Simulation summary

KMg3CdP3 [Pmm2] was studied in mBEEF, where its formation energy equals -0.64 eV per atom.

RuCoNi2 [Imm2] was studied in MVS, where its magnetic moment equals 1.06 μB per atom.

Within WC, V2Au3Zn [No. 123] (remark: not the ground state; doubtful) is found to have a density of states within about 0.2 eV of the Fermi level of 0.968 states/eV per atom.

Ta2Pt2S6TeSe [No. 8] was studied in PBEsol, where its theoretical band gap equals 0.00 eV.

Within PBEsol, Au4Si2TeSe5 [No. 8] is found to have a lowest optical phonon at the zone centre (negative if imaginary) of 25.10 cm⁻¹.

Within LDA, Ta3Nb2CrC6 [No. 156] (remark: doubtful: it includes the strain energy of another functional's geometry) is found to have a formation energy of -0.56 eV per atom.

ZnWS4 [No. 13] was studied in PBEsol, where its lowest optical phonon at the zone centre (negative if imaginary) equals 30.69 cm⁻¹.

Within AM05, AgSbTe2 [R-3m] is found to have a bulk modulus of 63 GPa. Experiment gives AgSbTe2 (Fm-3m) a bulk modulus of 45 GPa.

LaGa2Sb [No. 123] was studied in LDA+SOC, where its density of states within about 0.2 eV of the Fermi level equals 0.415 states/eV per atom.

IrPd [No. 141] was studied in HISS, where its density of states within about 0.2 eV of the Fermi level equals 0.711 states/eV per atom and its mean Fermi velocity equals 5.593 10⁵ m/s.

Sn2Zn2SeTe3 [No. 139] was studied in PET-OMAD-S (machine-learned potential), where its elastic constant C44 equals 16.90 GPa, its Poisson's ratio (Hill average) equals 0.308, its longitudinal speed of sound in a polycrystal equals 3.583 km/s, its transverse speed of sound in a polycrystal equals 1.887 km/s and its elastic Debye temperature equals 212.8 K.

Cu3AsTe4 [No. 31] ((001) in-plane biaxial strain of +1.5%) was studied in r²SCAN, where its density of states within about 0.4 eV of the Fermi level equals 0.420 states/eV per atom, its energy relative to the unstrained cell equals 3.665 meV/atom and its mean in-plane stress, positive in tension equals 1.566 GPa.

Fe2Co3 [No. 156] (uniaxial strain ∥ [0001]: -2%) was studied in BLYP, where its density of states within about 0.2 eV of the Fermi level equals 1.444 states/eV per atom, its spin polarisation near the Fermi level equals -6.48 % and its largest spin moment on one atom equals 2.185 μB.

BaScAgTe3 [No. 63] was studied in PBEsol (remark: doubtful: the gap is so narrow that the bands may be inverted), where its electron effective mass equals 0.64 electron masses.

Na2CuF4 [P21/c] (+1.2% biaxial strain in the (010) plane) was studied in r²SCAN, where its longest distance from F to its first shell of neighbours equals 1.944 Å.

Within PET-OMat-S (machine-learned potential), Ag2TiS3 [No. 36] is found to have a volume of 23.0 Å³ per atom.